Simulation summary

| Crystal | Space group | Theory | CIE 1976 lightness | Colour parameter a* | CIELAB b* (+ yellow, − blue) | C* |
|---|---|---|---|---|---|---|
| rhombohedral nickel palladium arsenide NiPd$_3$As$_8$ | R$\bar{3}$ | DFT-r2SCAN | 81 | 0.00 | -1 | 1 |
| hexagonal CSeTiZr | P6$_3$mc | DFT-r2SCAN | 69 | 1 | 9 | 9 |
| hexagonal intermetallic Ca$_3$AgIn$_3$Sn$_2$ | P$\bar{6}$2m | DFT-r2SCAN | 82 | 2 | 5 | 6 |
| Ti2Ga | P63/mmc | DFT-r2SCAN | 78 | 2 | 2 | 3 |
| orthorhombic AgGe$_2$Se$_4$Sn | Fmm2 | DFT-r2SCAN | 76 | 2 | -4 | 4 |
| rhombohedral intermetallic YScPd$_4$Sn$_2$ | R$\bar{3}$m | DFT-r2SCAN | 72 | 4 | 14 | 14 |
| La2PSe | R-3m | r²SCAN+rVV10 | 53 | -10 | -11 | 14 |
| cubic niobium indium antimonide Nb$_6$InSb | Pm$\bar{3}$ | DFT-r2SCAN | 79 | 2 | 0.00 | 2 |
| TiPdSb | F-43m | DFT-r2SCAN | 73 | 0.00 | -3 | 3 |
| L12-ordered CrPt$_3$ | - | DFT-r2SCAN | 85 | -2 | 6 | 6 |
| tetragonal cobalt rhodium phosphide CoRhP | P4/nmm | DFT-r2SCAN | 75 | -2 | 1 | 3 |
| tetragonal intermetallic La$_2$RhAu$_3$Zn$_4$ | P$\bar{4}$m2 | DFT-r2SCAN | 79 | 4 | -4 | 6 |
| cubic copper nickel telluride CuNiTe | F$\bar{4}$3m | DFT-r2SCAN | 66 | 6 | -15 | 16 |
| monoclinic intermetallic Ca$_3$Ag$_2$Ga$_4$ | C2/m | DFT-r2SCAN | 85 | -2 | 5 | 5 |
| Heusler PbPd$_2$Sc | - | DFT-r2SCAN | 70 | 11 | 5 | 12 |
| Nb2AuC | R3m | DFT-r2SCAN | 76 | 2 | 2 | 3 |